Calculations on substitutional nitrogen on the oxygen site adjacent to substitutional scandium on the zirconium site (NO–ScZr) in monoclinic ZrO2 (P2_1/c) (C1-symmetric defect at the 3-fold O site, q = +4) with PBEsol at r2SCAN's lattice (remark: the structure may be metastable in r2SCAN) yield a mean bond length d_N–O from the defect N to its 2 nearest O atoms (72-atom host supercell, 1×1×1 k-mesh) of 1.394 angstrom.